DFT results

[r2SCAN meta-GGA] ZrNi₂Al₅(116) surface (space group I4/mmm), slab: large: adsorption energy of F by r2SCAN = -2.27 eV
[r2SCAN meta-GGA] D023-ZrGa3 (space group I4/mmm), (114) surface, slab: large: adsorption energy of F by r2SCAN = -1.82 eV